Simulation summary

When a film of Zr3GeO8 (101) [I-42m] on Ca2SiO4 (010) [Pnma] is calculated with r2SCAN+rVV10 with HSE06 band edges, the ΔEv (Zr3GeO8 relative to Ca2SiO4) is 0.0620 eV and the ΔEc (Zr3GeO8 relative to Ca2SiO4) is -0.153 eV.
When a film of SrSiO3 (11-1) [C2/c] on InSe (0001) [P63/mmc] is calculated with r2SCAN+rVV10 with HSE06 band edges, the ΔEv (SrSiO3 relative to InSe) is -2.54 eV and the ΔEc (SrSiO3 relative to InSe) is 2.80 eV.
When P-3m1 SrMg2Bi2(0001) on P-4m2 InGaAs2(100) [zincblende (110)] is calculated with r2SCAN+rVV10 with HSE06 band edges, the ΔEv (SrMg2Bi2 relative to InGaAs2) is 0.679 eV and the ΔEc (SrMg2Bi2 relative to InGaAs2) is 0.684 eV.
When R-3m BaSiF6(10-10) on R-3m SrZrN2(10-14) is calculated with r2SCAN+rVV10 with HSE06 band edges, the ΔEv (BaSiF6 relative to SrZrN2) is -7.02 eV and the ΔEc (BaSiF6 relative to SrZrN2) is 2.15 eV.
We ran r2SCAN+rVV10 with HSE06 band edges on R-3c Fe2O3(10-11) on P42/mnm SnO2(100) and found that its ΔEv (Fe2O3 relative to SnO2) is 1.57 eV and its ΔEc (Fe2O3 relative to SnO2) is 2.16 eV.
When a film of SrBi2O4 (100) [C2/m] on TiO2 (110) [P42/mnm] is calculated with r2SCAN+rVV10 with HSE06 band edges, the ΔEv (SrBi2O4 relative to TiO2) is 0.516 eV and the ΔEc (SrBi2O4 relative to TiO2) is 0.675 eV.
When a film of CdBr2 (0001) [P63mc] on CuInSe2 (101) [I-42d] is calculated with r2SCAN+rVV10 with HSE06 band edges, the ΔEv (CdBr2 relative to CuInSe2) is -2.27 eV and the ΔEc (CdBr2 relative to CuInSe2) is 0.873 eV.
We ran r2SCAN+rVV10 with HSE06 band edges on a film of Li3P (0001) [P63/mmc] on InP (111)B [F-43m] and found that its ΔEv (Li3P relative to InP) is 0.0499 eV and its ΔEc (Li3P relative to InP) is -0.0470 eV.